ordered GaTe0.5S0.5 (No. 123), fixed Al2TeS cell
functional: WC
density of states within about 0.2 eV of the Fermi level: 0.342 states/eV per atom
mean Fermi velocity: 8.780 10⁵ m/s

Pd3Tl2Se4 (No. 69), fixed Tl2Ni3Se4 cell
functional: DFT (r2SCAN)
density of states within about 0.2 eV of the Fermi level: 0.116 states/eV per atom

Co2MoTi3Si3 (No. 38), (001) plane strained biaxially by +1%
functional: r2SCAN+rVV10
density of states within about 0.2 eV of the Fermi level: 0.560 states/eV per atom

Al3Mo2 (No. 139), (001) plane strained biaxially by -2.4%
functional: DFT (r2SCAN)
density of states within about 0.2 eV of the Fermi level: 0.543 states/eV per atom
mean in-plane stress, positive in tension: -5.478 GPa

1T-VSe2, at 0.5 GPa
functional: optB88-vdW
density of states within about 0.2 eV of the Fermi level: 0.646 states/eV per atom
mean Fermi velocity: 1.690 10⁵ m/s
spin polarisation near the Fermi level: 61.44 %
shear modulus (Hill average): 23.49 GPa
Young's modulus (Hill average): 58.89 GPa
elastic constant C11: 97.41 GPa

La2Hg6SiGe (Amm2)
functional: HISS
density of states within about 0.2 eV of the Fermi level: 0.212 states/eV per atom

L10 RhV, [110]–[001] shear strain: +1.12%
functional: r2SCAN+SOC
density of states within about 0.2 eV of the Fermi level: 1.041 states/eV per atom
mean Fermi velocity: 4.513 10⁵ m/s
energy relative to the unstrained cell: 0.688 meV/atom
shear stress: 1.432 GPa

TiYBr6 (No. 225)
functional: revTPSS
density of states within about 0.2 eV of the Fermi level: 0.729 states/eV per atom
spin polarisation near the Fermi level: 100 %
largest spin moment on one atom: 0.878 μB